compound	space group	system	method	remark	result
(001)-oriented Co4Ni5 surface	I4/mmm	slab thickness = 6.9 Å	r²SCAN	-	⟨d_NN⟩ 2.409 Å; vertical distance between the film's topmost and bottommost nuclei 5.158 Å; minimum interatomic distance 2.403 Å
(110)-oriented FeNi2 surface	I4/mmm	slab thickness = 8.7 Å	GGA-PBEsol	-	⟨d_NN⟩ 2.430 Å; vertical distance between the film's topmost and bottommost nuclei 7.032 Å; minimum interatomic distance 2.415 Å
(11-20)-oriented Fe2Ni5 surface	R-3m	slab thickness = 4.9 Å	GGA-PBEsol	-	⟨d_NN⟩ 2.375 Å; vertical distance between the film's topmost and bottommost nuclei 3.652 Å; minimum interatomic distance 2.355 Å
(100)-oriented BaCa surface	P4/nmm	slab thickness = 11.7 Å	r²SCAN	-	⟨d_NN⟩ 4.038 Å; vertical distance between the film's topmost and bottommost nuclei 9.965 Å; minimum interatomic distance 3.932 Å
Ti3MoCu2	P4/mmm	(110) surface, 8.9 Å film	r²SCAN	-	⟨d_NN⟩ 2.560 Å; vertical distance between the film's topmost and bottommost nuclei 6.676 Å; minimum interatomic distance 2.517 Å
(100)-oriented TiCo2NiSi2 surface	Pmn21	slab thickness = 7.2 Å	r²SCAN	-	⟨d_NN⟩ 2.258 Å; vertical distance between the film's topmost and bottommost nuclei 5.831 Å; minimum interatomic distance 2.215 Å
GaF3	R-3m	-	r²SCAN	doubtful: two programs disagree under PBEsol	⟨d_NN⟩ 1.886 Å; mean Ga–neighbor distance (6 nearest neighbors) 1.886 Å
(10-10)-oriented TaMo7 surface	R-3m	slab thickness = 5.1 Å	r²SCAN	-	⟨d_NN⟩ 2.497 Å; vertical distance between the film's topmost and bottommost nuclei 3.675 Å; minimum interatomic distance 2.441 Å
K2AuAgO4	Amm2	(010) surface, 6.4 Å film	HSE	-	⟨d_NN⟩ 2.135 Å; vertical distance between the film's topmost and bottommost nuclei 4.291 Å; minimum interatomic distance 1.976 Å
Mg3La2Pd2	-	(100)-oriented slab, ≈14-Å-thick layer with the outermost La substituted by Ce, indices in the ordered crystal's lattice basis	GGA-PBEsol	-	⟨d_NN⟩ 2.775 Å; thickness d from the bottommost to the topmost atom 12.46 Å; substituent–host NN distance in the slab 2.803 Å
(10-11)-oriented In2Sn7 surface	P-31m	slab thickness = 8.5 Å	GGA-PBEsol	-	⟨d_NN⟩ 3.088 Å; vertical distance between the film's topmost and bottommost nuclei 6.697 Å; minimum interatomic distance 3.010 Å
(010)-oriented InGa2BAs4 surface	Cm	slab thickness = 9.8 Å	HSE	-	⟨d_NN⟩ 2.276 Å; vertical distance between the film's topmost and bottommost nuclei 8.595 Å; minimum interatomic distance 2.051 Å
(110)-oriented Pd2AgGa surface	P4/mmm	slab thickness = 8.2 Å	r²SCAN	-	⟨d_NN⟩ 2.608 Å; vertical distance between the film's topmost and bottommost nuclei 6.612 Å; minimum interatomic distance 2.497 Å
YScPd2Ga2	P-3m1	(11-20) surface, 4.4 Å film	r²SCAN	-	⟨d_NN⟩ 2.651 Å; vertical distance between the film's topmost and bottommost nuclei 2.628 Å; minimum interatomic distance 2.583 Å
TiNiGe	-	(110)-oriented slab, ≈8-Å-thick layer with the outermost Ge substituted by Si, indices in the ordered crystal's lattice basis	GGA-PBEsol	-	⟨d_NN⟩ 2.342 Å; thickness d from the bottommost to the topmost atom 5.863 Å; substituent–host NN distance in the slab 2.325 Å
(001)-oriented bct Sn surface	I4/mmm	slab thickness = 21.9 Å	GGA-PBEsol	-	⟨d_NN⟩ 3.177 Å; vertical distance between the film's topmost and bottommost nuclei 19.77 Å; minimum interatomic distance 3.103 Å